| crystal | case | functional | remark | result |
|---|---|---|---|---|
| bare molybdenum(110) | reaction MoCl5 → MoCl4* + Cl* at a full inhibitor layer of butanethiol (bound by BuSH → C4H9S* + ½ H2; 5.9 per nm²), A = 1.54 nm², P = 10 Pa | transition-state theory on rev-vdW-DF2//r2SCAN+rVV10 | not checked against measurements; each molecule is taken to wait as the bound ion; from a constrained structure, not a true saddle; its electronic state is in doubt; the adsorbed precursor is ionized, so this holds only at about one per cell; the inhibitors move aside, over an unknown barrier; the product can fall back, so it assumes a further step that takes 1 s; the top may be a constrained point on the way into the layer; with estimated vibrations | log10 of the net rate per site in s⁻¹, ignoring competing reactions (250 °C) -9.4; log10 of the net rate per site in s⁻¹, ignoring competing reactions (400 °C) -7.5; log10 of the net rate per site in s⁻¹, ignoring competing reactions (550 °C) -7.7 |
| amorphous In-Zn oxide (In:Zn = 1:3) | O atom (bonded to 4 Zn; 3.04 Å from the defect) at interstitial H (charge -1; as H on metal; nearest metals Zn at 1.6 Å, Zn at 1.7 Å, Zn at 2.6 Å, Zn at 2.6 Å and Zn at 2.8 Å) | DFT-r2SCAN | such values missed their lab check; a learned potential made the glass; usually not the lowest form at this charge; includes a lasting rearrangement of the glass | quadrupole coupling C_Q of ¹⁷O -1.90 MHz; field-gradient asymmetry η 0.39 |